Simulation summary

monoclinic Pb2VBr6 in C2/m was studied in r2SCAN+rVV10, where its mass density equals 5.944 g/cm3, its mean nearest-neighbour distance equals 2.763 Å, its lattice constant a equals 15.29 Å, its cell parameter along the b axis equals 4.037 Å, its lattice parameter c equals 8.552 Å and its β angle of the conventional unit cell equals 90.99 °.

Within GGA-PBEsol, monoclinic Al2Cu2Se3S in Pm is found to have a bulk modulus K of 14 GPa.

Within CHGNet 0.3.0 (machine-learned potential), TiGaSi in Cmcm (+1.6% uniaxial strain along [010]) is found to have a lowest Γ-point phonon frequency excluding acoustic modes (imaginary reported as negative) of 57.14 cm^-1.

cubic Ca3SrO4 in Pm-3m (biaxial ε_∥ = +3%, (001) plane) was studied in RS-DDH, where its calculated smallest direct gap equals 5.830 eV.